Computed values

Task: estimate the DFT-HSE06 result for near-interface C_O plus H in an a-SiO2/a-InGaZnO4 stack (2.5 Å into the a-InGaZnO4 from interface 2) (remark: one site in one model; a metastable level; the glass itself may hold the carrier; includes a wider rearrangement of the stack; an unsure charge correction; its depth differs with its charge; this method missed its lab check).
Answer: (+2/+1) charge transition level above the a-InGaZnO4 VBM 2.20 eV